NiAuSn [I4/mmm] (+0.75% uniaxial strain along [100]) was studied in PBEsol (remark: without LO-TO splitting), where its highest zone-center phonon frequency equals 204 cm⁻¹.
Within PBEsol, NbNiSi [Imma] (remark: without LO-TO splitting) is found to have a highest zone-center phonon frequency of 497 cm⁻¹.
CaVZnF6 [P312] was studied in MACE-MPA-0 (machine-learned potential) (remark: without LO-TO splitting), where its highest zone-center phonon frequency equals 419 cm⁻¹.
Within PBEsol, LuZnPO [R-3m] (using the LaZnPO cell parameters) (remark: without LO-TO splitting) is found to have a highest zone-center phonon frequency of 445 cm⁻¹.
Cd2HgZnS4 [R3m] (uniaxial ε_[1-100] = +3%, ε⊥ = 0) was studied in Stillinger-Weber (force field) (remark: without LO-TO splitting), where its highest zone-center phonon frequency equals 429 cm⁻¹.
Nb7Mo [P4/mmm] was studied in HSE06 (remark: without LO-TO splitting), where its highest zone-center phonon frequency equals 226 cm⁻¹.
CuSnCl6 [R-3] was studied in SevenNet-l3i5 (machine-learned potential) (remark: without LO-TO splitting), where its highest zone-center phonon frequency equals 277 cm⁻¹.
In3Ga2As4Sb [R3m] (+2% biaxial strain in the (0001) plane) was studied in MACE-MPA-0 (machine-learned potential) (remark: without LO-TO splitting), where its highest zone-center phonon frequency equals 230 cm⁻¹.
TaNi5 [P-62m] was studied in PBEsol (remark: without LO-TO splitting), where its highest zone-center phonon frequency equals 298 cm⁻¹.
Ta5V [Cmmm] (+2.25% biaxial strain in (010), no Poisson relaxation) was studied in PBEsol (remark: without LO-TO splitting), where its highest zone-center phonon frequency equals 202 cm⁻¹.
Within PBEsol, In5GaAs6 [C222] (remark: without LO-TO splitting) is found to have a highest zone-center phonon frequency of 236 cm⁻¹.
Within PBEsol, Al3AsSb2 [P3m1] (remark: without LO-TO splitting) is found to have a highest zone-center phonon frequency of 354 cm⁻¹.
chalcopyrite CuGaTe2 (uniaxial strain ∥ [100]: +2%) was studied in PBEsol (remark: without LO-TO splitting), where its highest zone-center phonon frequency equals 204 cm⁻¹.
Within PBEsol, K2NbAsO6 [Fm-3m] (remark: without LO-TO splitting) is found to have a highest zone-center phonon frequency of 834 cm⁻¹.
Within PBEsol, HfGeO4 [Pmn21] (remark: without LO-TO splitting) is found to have a highest zone-center phonon frequency of 810 cm⁻¹.
Pd2Tl3 [P-3m1] was studied in PET-OMat-S (machine-learned potential) (remark: without LO-TO splitting), where its highest zone-center phonon frequency equals 133 cm⁻¹.
Within r2SCAN, MgTaPt2 [P4/mmm] (remark: without LO-TO splitting) is found to have a highest zone-center phonon frequency of 298 cm⁻¹.
Within optB88-vdW, Sn2PbSi [I-42d] (remark: without LO-TO splitting) is found to have a highest zone-center phonon frequency of 293 cm⁻¹.
Within PBEsol, BaMg2O3 [Immm] (under an applied pressure of 4 GPa) (remark: without LO-TO splitting) is found to have a highest zone-center phonon frequency of 550 cm⁻¹.
Ga2S2Te [I41md] (+0.75% equibiaxial strain in (110)) was studied in PBEsol (remark: without LO-TO splitting), where its highest zone-center phonon frequency equals 373 cm⁻¹.
Sr2Ga3Al5 [P-4m2] was studied in PET-MAD-S 1.6 (machine-learned potential) (remark: without LO-TO splitting), where its highest zone-center phonon frequency equals 350 cm⁻¹.
GaAl2N3 [Imm2] was studied in PBEsol (remark: without LO-TO splitting), where its highest zone-center phonon frequency equals 715 cm⁻¹.
Within PBEsol, SrPtSeO6 [P312] (on the lattice of SrPtWO6) (remark: without LO-TO splitting) is found to have a highest zone-center phonon frequency of 667 cm⁻¹.
Ca2MgPAs [Cmc21] was studied in PBEsol (remark: without LO-TO splitting), where its highest zone-center phonon frequency equals 351 cm⁻¹.